Computed values

Task: estimate the r2SCAN + SOC result for BaMg3(P2O7)2 (space group No. 14).
Answer: valence spin splitting 0.00 meV, valence spin splitting coefficient α 0.00 eV Å, conduction spin splitting 0.00 meV and conduction spin splitting coefficient α 0.00 eV Å

Task: estimate the r²SCAN result for DyAl3C3 (space group P63/mmc).
Answer: mean electron effective mass 0.31 m_e

Q: What does r²SCAN give for Y3Ag2Si4 (space group C2/m)?
A: The field gradient Vzz (Ag) is 12.1 ×10²¹ V/m² and the field gradient's asymmetry (Ag) is 0.04.

Task: estimate the r²SCAN result for NbRhPt (space group No. 63).
Answer: states at the Fermi level per eV per atom of its element (Nb 4d) 0.99, states at the Fermi level per eV per atom of its element (Rh 4d) 0.53 and states at the Fermi level per eV per atom of its element (Pt 5d) 0.41